Calculated properties

At the HSE06+D3(BJ)//r²SCAN+rVV10 level, manganese cluster (n = 2) on a monolayer MoTe2 support (lowest form found, unreacted with the surface) (remark: the same calculation in r2SCAN+rVV10 missed its lab check; an atom lies within the surface; rests on an intact structure that is metastable against reacting with the surface; its magnetic state differs between methods; the flat form isn't level) shows an average energy per atom needed to remove all atoms of the cluster from the surface to vacuum as free atoms of 1.29 eV.